Task: estimate the r2SCAN result for OsO2 in Pa-3.
Answer: mean Bader charge (Os) 1.99 e and mean Bader charge (O) -0.99 e